Q: What does hybrid DFT (HSE06) give for MgCdCu3Ga in P63mc (remark: doubtful: it includes the strain energy of another functional's geometry)?
A: The formation enthalpy is -0.19 eV/atom.

Q: What does SOGGA give for tetragonal Pd4Pt4Si3Ge in I4mm?
A: The formation enthalpy is -0.66 eV/atom.

Q: What does rVV10 give for monoclinic TiMoSe4 in C2/m?
A: The formation enthalpy is -0.71 eV/atom.

Q: What does PET-OMAD-S (machine-learned potential) give for BeCu2Cl4 in I-42m?
A: The formation enthalpy is -0.87 eV/atom.

Task: estimate the MACE-MPA-0 (machine-learned potential) result for tetragonal Mg4Ag4BiSb3 in I4mm.
Answer: formation enthalpy -0.21 eV/atom

Q: What does r2SCAN+SOC give for monoclinic Ta5V4Mo in Cm (remark: doubtful: it includes the strain energy of another functional's geometry)?
A: The formation enthalpy is -0.02 eV/atom.

Task: estimate the DFT (PBEsol) result for rhombohedral CsRb2Au3As2 in R-3m.
Answer: formation enthalpy -0.47 eV/atom

Q: What does LAK give for Ba3Sr3Sn2O2 in R-3m?
A: The formation enthalpy is -1.58 eV/atom.